α-cristobalite SiO2(101) with 4.9 single silanols per nm², reaction Si-O-H* + SiH3(NiPr2) → Si-O-SiH3* + HNiPr2 (next cycle's ligand exchange; following O-H* + SiCl4 → O-SiCl3* + HCl and then O-SiCl3* + H2O → O-SiCl2(OH)* + HCl and then O-SiCl2(OH)* + H2O → O-SiCl(OH)2* + HCl and then O-SiCl(OH)2* + H2O → O-Si(OH)3* + HCl; the grafted Si is bonded to one O of the surface), 1.63 nm² cell | r²SCAN+rVV10 (remark: the saddle covers only part of the step) | TS bond length of the new H-N bond: 1.04 angstrom | TS bond length of the new Si-O bond: 2.43 angstrom | TS bond length of the new H-O bond: 1.04 angstrom | interatomic O-H distance at the TS for the shorter of two bonds that break: 1.50 angstrom | interatomic O-H distance at the TS for the longer of two bonds that break: 1.71 angstrom | saddle-point distance R(Si···N) of the bond broken in the reaction: 1.86 angstrom